Calculated properties

[GGA-PBE] CoRhAl2 (space group P4/mmm): mean atomic volume = 12.6 Å³ per atom
[GGA-PBEsol] zinc silicon nitride (ZnSiN₂) (space group R3m), uniaxially strained by -2.25% along [11-20]: calculated band-gap energy = 0.65 eV
[GGA-PBE] zinc indium scandium oxide Zn₄InScO₇ (space group P6₃/mmc): frequency of the lowest Γ-point optical mode (negative values denote imaginary frequencies) = 27.27 cm-1
[PBE+D3(BJ)] MoReS₂Se₂ (space group Pm): lattice parameter a = 5.618 angstrom, lattice parameter b = 3.147 angstrom, c = 12.55 angstrom, density = 7.550 g cm⁻³, average nearest-neighbor distance ⟨d_NN⟩ = 2.432 angstrom, lattice angle β of the conventional cell = 91.16 degrees
[GGA-PBEsol] W₃S₄Se₂, two-dimensional crystal: E_vac − E_CBM = 3.64 eV
[MACE-MPA-0 (machine-learned potential)] ZrSi₅N₈ (space group R-3m) (remark: without LO-TO splitting): ω_max(Γ) = 913 cm-1
[LDA] η2-AlCu: mean density of states in a window of roughly ±0.2 eV centred on E_F = 0.209 states/eV per atom
[GGA-PBE] GaS, sheet, +1.2% biaxial strain in its plane: E_vac − E_CBM = 4.15 eV
[GGA-PBE] ordered AuGa₀.₅Al₁.₅ (space group Pmmm): mean atomic volume = 19.4 Å³ per atom
[LDA (VWN)] TaPt₃ intermetallic (space group Pmmn): mean density of states in a window of roughly ±0.2 eV centred on E_F = 0.559 states/eV per atom
[SevenNet-l3i5 (machine-learned potential)] tin(IV) oxide (SnO₂) (space group P3₂21): compression modulus = 15 GPa [experiment: SnO2 (P42/mnm): bulk modulus = 203 GPa (polycrystal, 293 K, adiabatic)]
[r²SCAN] tin silicide SnSi₂ (space group I-4m2) (remark: without LO-TO splitting): ω_max(Γ) = 444 cm-1
[GGA-PBE] HYO₂ (space group Pmn2₁): density = 4.298 g cm⁻³, average nearest-neighbor distance ⟨d_NN⟩ = 1.487 angstrom, lattice parameter a = 3.510 angstrom, lattice parameter b = 4.882 angstrom, c = 5.497 angstrom, average nearest-neighbor distance at the 6-coordinate Y site = 2.311 angstrom
[PET-MAD-S 1.6 (machine-learned potential)] Pt₃IrAl₄ intermetallic (space group R3), uniaxially strained by -2% along [0001]: strain-induced change in total energy = 3.581 meV/atom, uniaxial normal stress (compression negative) = -4.108 GPa
[PET-MAD-S 1.6 (machine-learned potential)] ordered In₀.₅Ga₀.₅Sb (space group P3m1): compression modulus = 44 GPa
[vdW-DF-cx] CsLiAu2Cl6 (space group I-4m2), at 1.5 GPa: mean atomic volume = 26.3 Å³ per atom
[LDA] ordered Hf₀.₅Zr₀.₅S₂ (space group P-4m2) (remark: doubtful: it includes the strain energy of another functional's geometry): enthalpy of formation = -1.50 eV atom⁻¹
[PBE+D3(BJ)] Sb₂STe₂ (space group R3m) (remark: doubtful): average electron effective mass = 0.16 m_e
[GGA-PBE] aluminum titanium vanadium oxide AlTi₂VO₈ (space group I-4), same cell size and shape as AlHf₂VO₈: average nearest-neighbor distance ⟨d_NN⟩ = 1.855 angstrom, average nearest-neighbor distance at the 8-coordinate Ti site = 2.186 angstrom
[r²SCAN] ScInSiGeO7 (space group C2), C2 order with 100% unlike pairs: average electron effective mass = 0.45 m_e
[PET-OMat-S (machine-learned potential)] wurtzite carborundum, initialized in the wurtzite phase: ΔE relative to P63mc (form 1) = 6.65 meV/atom
[GGA-PBEsol] PbCaSb4O12 (space group P-31m), -2% uniaxial strain along [1-100]: strain-induced change in total energy = 2.934 meV/atom, uniaxial normal stress (compression negative) = -3.343 GPa
[TASK] zirconium cobalt antimonide ZrCoSb (space group F-43m), same cell size and shape as ZrCoBi: magnetic moment per atom = 0.00 Bohr magnetons per atom
[HSE06@PBE] potassium zinc sulfide K₆ZnS₄ (space group P6₃mc), uniaxially strained by +1.5% along [11-20]: calculated band-gap energy = 3.01 eV